First-principles data

Within r²SCAN with semicore states, a Ga atom (bonded to 4 O at 1.80 to 1.85 Å) in amorphous InGaZnO4 (cooled at 3 K/ps) (defect-free, quenched sample 4) (remark: such values missed their lab check; a learned potential made the glass) is found to have a ⁷¹Ga quadrupolar coupling constant C_Q of 12.2 MHz.